1. L12 FeNi3 (space group Pm-3m): PBEsol density of states at the Fermi level 0.766 states/eV per atom, mean carrier speed at the Fermi energy 2.882 10⁵ m/s, near-E_F spin polarization -58.93 %, maximum local spin moment 2.832 Bohr magnetons; vs expt.: ordered moment = 2.97 μB (Cu3Au type (L1_2), for Fe, 298 K, neutron diffraction and magnetization)